Computed values

TaTiIr10 (space group Pmmm, no. 47), biaxially strained by -1% in the (001) plane by r²SCAN => longest Ti–neighbour distance in the first coordination sphere 2.753 Å, strain along the (001) plane normal 0.875 %
TiVRh (space group P2/c, no. 13), under 5 GPa pressure by r²SCAN => longest Ti–neighbour distance in the first coordination sphere 3.221 Å, volumetric change -2.538 %
Ti4CN3 (space group Cmmm, no. 65), [010] axis strained uniaxially by -1.6% by r²SCAN => longest Ti–neighbour distance in the first coordination sphere 2.152 Å, mean transverse strain ε_trans 0.332 %
Zr2TiRh3 (space group Immm, no. 71), [001] axis strained uniaxially by +4.5% by r²SCAN => longest Ti–neighbour distance in the first coordination sphere 2.652 Å, mean transverse strain ε_trans -1.286 %
Zr2TiPtS8 (space group P2/m, no. 10), [010] axis strained uniaxially by +2.4% by HSE06+D3 => longest Ti–neighbour distance in the first coordination sphere 2.467 Å, mean transverse strain ε_trans -0.474 %
TiSSe (space group I2_12_12_1, no. 24), [010] axis strained uniaxially by +2% by GGA-PBEsol => longest Ti–neighbour distance in the first coordination sphere 2.387 Å, mean transverse strain ε_trans -0.306 %
Hf2Ti2SnS10 (space group C2/m, no. 12), biaxially strained by +2.4% in the (100) plane by r2SCAN+D3(BJ) => longest Ti–neighbour distance in the first coordination sphere 2.504 Å, strain along the (100) plane normal -1.473 %
Ti5CrMn6 (space group Immm), +1.5% uniaxial strain along [010] by r²SCAN => longest Ti–neighbour distance in the first coordination sphere 2.979 Å, mean transverse strain ε_trans -0.349 %
Ti2Co3NiSiGe3 (space group P1, no. 1) by r²SCAN => longest Ti–neighbour distance in the first coordination sphere 3.219 Å
TiAl2 (space group Pmmn, no. 59) by r²SCAN => longest Ti–neighbour distance in the first coordination sphere 3.084 Å
ZrTiN2 (space group C2), -4.5% biaxial strain in the (010) plane by r²SCAN => longest Ti–neighbour distance in the first coordination sphere 2.272 Å, strain along the (010) plane normal 3.329 %
Ti2ZnGa3 (space group Cmmm, no. 65) by r²SCAN => longest Ti–neighbour distance in the first coordination sphere 2.926 Å
ZrTi2C3 (space group Immm, no. 71) by r²SCAN => longest Ti–neighbour distance in the first coordination sphere 2.245 Å
ferroelectric perovskite CdTiO3 (space group Pna2_1, no. 33), biaxially strained by -1.5% in the (010) plane by GGA-PBEsol => longest Ti–neighbour distance in the first coordination sphere 2.000 Å, strain along the (010) plane normal 1.245 %
In2Ti2O7 (space group C2/m, no. 12), biaxially strained by -1% in the (001) plane by HSE => longest Ti–neighbour distance in the first coordination sphere 1.880 Å, strain along the (001) plane normal 1.090 %
TiCu3Al8 (space group C222, no. 21), under 3 GPa pressure by r²SCAN => longest Ti–neighbour distance in the first coordination sphere 2.614 Å, volumetric change -2.925 %
HfWTi2Si4 (space group Pmm2), at 12 GPa by r²SCAN => longest Ti–neighbour distance in the first coordination sphere 2.982 Å, volumetric change -6.685 %
Ti5Cu6Al (space group Immm, no. 71), biaxially strained by +1.6% in the (010) plane by r²SCAN => longest Ti–neighbour distance in the first coordination sphere 3.157 Å, strain along the (010) plane normal -2.149 %
Hf2Ti4NiSb (space group Pm, no. 6), biaxially strained by -0.8% in the (100) plane by r²SCAN => longest Ti–neighbour distance in the first coordination sphere 3.223 Å, strain along the (100) plane normal 0.530 %
Ti2VTe4 (space group P-1) by GGA-PBEsol => longest Ti–neighbour distance in the first coordination sphere 2.894 Å
Al2TiO5 (space group Pnnm, no. 58), under 5 GPa pressure by r²SCAN => longest Ti–neighbour distance in the first coordination sphere 1.814 Å, volumetric change -3.066 %
TiNb6In (space group Amm2, no. 38), under 4.5 GPa pressure by r²SCAN => longest Ti–neighbour distance in the first coordination sphere 3.420 Å, volumetric change -2.718 %
TiZr2C2 (space group Immm, no. 71), biaxially strained by +2% in the (001) plane by r²SCAN => longest Ti–neighbour distance in the first coordination sphere 2.235 Å, strain along the (001) plane normal -0.782 %
TiIrSi (space group Pnma, no. 62), [001] axis strained uniaxially by +1% by r²SCAN => longest Ti–neighbour distance in the first coordination sphere 2.913 Å, mean transverse strain ε_trans -0.325 %
ordered Zr0.5Ti2.5S4 (space group Cmmm, no. 65), [001] axis strained uniaxially by -1.5% by r²SCAN => longest Ti–neighbour distance in the first coordination sphere 2.505 Å, mean transverse strain ε_trans 0.451 %
TiV2Ta3Ge3 (space group Amm2, no. 38) by GGA-PBEsol => longest Ti–neighbour distance in the first coordination sphere 3.024 Å
TiPtSi2 (space group Pmmm, no. 47), [010] axis strained uniaxially by -2% by r²SCAN => longest Ti–neighbour distance in the first coordination sphere 2.842 Å, mean transverse strain ε_trans 1.091 %
TiNbGe2Si2 (space group C2), -0.8% uniaxial strain along [010] by r²SCAN => longest Ti–neighbour distance in the first coordination sphere 3.300 Å, mean transverse strain ε_trans 0.087 %
ordered Hf0.5Ti0.5VN2 (space group Pmm2, no. 25), [001] axis strained uniaxially by -0.8% by r²SCAN => longest Ti–neighbour distance in the first coordination sphere 2.204 Å, mean transverse strain ε_trans 0.193 %
ramsdellite TiO2, [001] axis strained uniaxially by +2.4% by HSE => longest Ti–neighbour distance in the first coordination sphere 2.070 Å, mean transverse strain ε_trans -0.642 %
TiV2W (space group Immm), -3% biaxial strain in the (100) plane by r²SCAN => longest Ti–neighbour distance in the first coordination sphere 3.194 Å, strain along the (100) plane normal 3.105 %
CsUTiTe5 (space group Pmma, no. 51), biaxially strained by +0.8% in the (001) plane by GGA-PBEsol => longest Ti–neighbour distance in the first coordination sphere 3.058 Å, strain along the (001) plane normal -0.365 %